Compound  System  Functional  Remark  Result
SiOₓ glass (x = 1.75, simulated as Si40O70)  one He atom, at one cell's bottleneck, in a ring of 7 Si and 7 O atoms, centred 2.07 Å from the nearest atom of the undisturbed glass, closest contact He to O 2.28 Å, at the transition state  r2SCAN+rVV10  the glass is a bond-switching model  maximum guest harmonic frequency in the frozen-host approximation 510 1/cm; 2nd highest guest harmonic frequency in the frozen-host approximation 300 1/cm
amorphous SiO2 of low density  one NO molecule, at one cell's lowest site, centred 3.27 Å from the nearest atom of the undisturbed glass, closest contact N to O 3.06 Å, at rest  r2SCAN+rVV10  the glass is a bond-switching model; the search can miss sites where the gas takes an electron or reacts  maximum guest harmonic frequency in the frozen-host approximation 1990 1/cm; 2nd highest guest harmonic frequency in the frozen-host approximation 130 1/cm; 3rd highest harmonic vibrational wavenumber of the guest in the rigid glass 80 1/cm; rigid-host harmonic frequency ω of guest mode 4 (in descending order of frequency) 60 1/cm; rigid-host harmonic frequency ω of guest mode 5 (in descending order of frequency) 50 1/cm; rigid-host harmonic frequency ω of guest mode 6 (in descending order of frequency) 40 1/cm
non-crystalline CaMgSi2O6  one H2O molecule, at one cell's bottleneck, in a ring of 4 Ca, 1 Si and 5 O atoms, centred 1.83 Å from the nearest atom of the undisturbed glass, closest contact H to O 1.47 Å, at the transition state  r2SCAN+rVV10  a learned potential made the glass; bonds of the glass change; for the intact gas, which may also react with the glass  rigid-host harmonic frequency ω of guest mode 7 (in descending order of frequency) 400 1/cm; rigid-host harmonic frequency ω of guest mode 8 (in descending order of frequency) 310 1/cm
non-crystalline As2Se3  one CO molecule, at one cell's lowest site, centred 2.88 Å from the nearest atom of the undisturbed glass, closest contact O to Se 3.19 Å, at rest  r2SCAN+rVV10  a learned potential made the glass  maximum guest harmonic frequency in the frozen-host approximation 2140 1/cm; 2nd highest guest harmonic frequency in the frozen-host approximation 150 1/cm; 3rd highest harmonic vibrational wavenumber of the guest in the rigid glass 140 1/cm; rigid-host harmonic frequency ω of guest mode 4 (in descending order of frequency) 130 1/cm; rigid-host harmonic frequency ω of guest mode 5 (in descending order of frequency) 90 1/cm; rigid-host harmonic frequency ω of guest mode 6 (in descending order of frequency) 70 1/cm
non-crystalline Y2Si2O7  one Ar atom, at one cell's lowest site, centred 2.48 Å from the nearest atom of the undisturbed glass, closest contact Ar to O 2.78 Å, at rest  r2SCAN+rVV10  a learned potential made the glass  maximum guest harmonic frequency in the frozen-host approximation 200 1/cm; 2nd highest guest harmonic frequency in the frozen-host approximation 130 1/cm; 3rd highest harmonic vibrational wavenumber of the guest in the rigid glass 120 1/cm
non-crystalline La2Si2O7  one triplet O2 molecule, at one cell's bottleneck, in a ring of 3 La, 2 Si and 5 O atoms, centred 1.63 Å from the nearest atom of the undisturbed glass, closest contact O to O 2.34 Å, at the transition state  r2SCAN+rVV10  a learned potential made the glass; bonds of the glass change; the search can miss sites where the gas takes an electron or reacts; one of the path's saddles is unconfirmed, so the barrier may be too low; a lower path may be missing  maximum guest harmonic frequency in the frozen-host approximation 1440 1/cm; 2nd highest guest harmonic frequency in the frozen-host approximation 340 1/cm; 3rd highest harmonic vibrational wavenumber of the guest in the rigid glass 280 1/cm; rigid-host harmonic frequency ω of guest mode 4 (in descending order of frequency) 190 1/cm; rigid-host harmonic frequency ω of guest mode 5 (in descending order of frequency) 140 1/cm